Q: What does r2SCAN give for PbGeB$_{2}$O$_{6}$ [R$\bar{3}$, no. 148]?
A: The distance to the convex hull is 26 meV/atom, the energy of cohesion is 5.73 eV/atom, the density is 5.98 g/cm³ and the ΔE$_{f}$ with SOC is -2.077 eV/atom.

Q: What does r2SCAN give for Ga$_{2}$CuO$_{4}$ [I4$_{1}$/amd, no. 141]?
A: The closest Cu–O contact distance is 1.97 Å and the closest Ga–O contact distance is 1.98 Å.